Computed values

1. Zr6CN5 (space group C2/m, monoclinic): PBEsol formation energy -1.8 eV per atom
2. scheelite-type PbWO4 (space group I41/a, tetragonal), (0 0 1) surface plane, thickness t = 8.9 Å: MS2 IP 7.1 eV
3. TiSiO4 (space group I41md, tetragonal), (1 1 0) surface plane, thickness t = 4.4 Å: MACE-MPA-0 (machine-learned potential) γ_surf 0.7 J/m2
4. ordered GaAl0.5In0.5S3 (space group R3, rhombohedral): PET-MAD-S 1.6 (machine-learned potential) V/N 19 Å³/atom
5. sodium telluride Na2Te (space group Fm-3m, cubic), (1 1 0) surface plane, thickness t = 12.9 Å: HSE06@PBE EA 2.5 eV
6. AuAgAl (space group R3m), (11-20) surface, 4.4 Å film: r²SCAN+rVV10 (remark: doubtful: it includes the strain energy of another functional's geometry) γ_surf 1.3 J/m2
7. rock salt LiCl, (0 0 1) surface plane, thickness t = 15.4 Å: PBE calculated direct band gap 5.966 eV [measured: bulk LiCl (NaCl structure, Fm-3m): band gap = 9.4 eV]
8. manganese oxide MnO, (110) film, ca. 9 Å thick, outermost manganese exchanged for cadmium: PBE avg. NN distance rNN 2.096 Å, out-of-plane distance between the outermost atoms 9.441 Å, first-neighbor distance from a substitutional site to the film's host atoms 2.514 Å
9. ordered In0.625Ga0.375N (space group P-4, tetragonal), neutral Ga-on-In antisite defect (Ga_In) (site 1 of 4), 32-atom supercell, referenced to the pure elements: SevenNet-l3i5 (machine-learned potential) E_form -1.0 eV
10. titanium gallium chloride TiGaCl6 (space group R3, rhombohedral), sheet, 2-layer: rVV10 highest spin moment of any atom 0.634 Bohr magnetons
11. gadolinium silver sulfide GdAgS2 (space group R3m, rhombohedral), (11-20) surface plane, thickness t = 4.4 Å: PBE highest spin moment of any atom 6.765 Bohr magnetons
12. ZrO2 (space group P42/nmc): PBEsol average electronic part of the relative permittivity 5.595, n∞ (orientational average) 2.365, birefringence n∥ − n⊥ relative to the optic axis -0.126 [measured: electronic permittivity = 4.9 (tetragonal, average over directions); ZrO2 (phase not stated): size of the birefringence = 0.07; ZrO2 (tetragonal, P42/nmc): refractive index = 2.05 (film, visible region, approximate)]
13. In6PSb5 (space group P-3m1, trigonal): PET-OMAD-S (machine-learned potential) (remark: without LO-TO splitting) highest Γ-point phonon frequency 164 cm⁻¹
14. ordered Mg0.5Cd0.5S0.5Se0.5 (space group P3m1, trigonal), (11-20) surface plane, thickness t = 6.2 Å: RPBE+D3 (remark: doubtful: it includes the strain energy of another functional's geometry) γ_surf 0.6 J/m2
15. intermetallic IrPt2 (space group Immm, orthorhombic), (0 0 1) surface plane, thickness t = 4.2 Å: PBE N(E) within ~0.2 eV of EF 2.718 states/eV per atom
16. Ti (space group P6/mmm): LDA N(E) within ~0.4 eV of EF 1.138 states/eV per atom
17. CsRbH4P2O8 (space group Pm): PBEsol (remark: doubtful: it includes the strain energy of another functional's geometry) formation energy -1.9 eV per atom
18. ordered Ca5Zn0.5Cd0.5O6 (space group C2/m, monoclinic): PBE electron band mass 0.42 m₀
19. intermetallic OsRuAl4 (space group C2/m, monoclinic), neutral Al vacancy (V_Al) (next to 9 Al, 3 Os and 2 Ru), 36 atoms/cell: PBE calculated HOMO-LUMO gap 0.000 eV
20. LaPd2P2 (space group Fmmm): vdW-DF-cx N(E) within ~0.4 eV of EF 0.316 states/eV per atom
21. niobium silicide NbSi2 (space group P3112, trigonal), Ta-for-Nb substitution (Ta_Nb), on 1 of 9 sublattice sites: r2SCAN (remark: doubtful: it includes the strain energy of another functional's geometry) substitution energy E_sub 0.2 eV
22. CoB (space group Pnma), (100) surface, 10.2 Å film: PBE (remark: doubtful) N(E) within ~0.2 eV of EF 0.550 states/eV per atom
23. TiAlO3 (space group R3c), (11-20) surface, 4.9 Å film: LDA total magnetic moment per atom 0.2 μB per atom
24. Mg2Si (space group Fm-3m), (110) surface, 11.2 Å film: HSE06@PBE IP 4.2 eV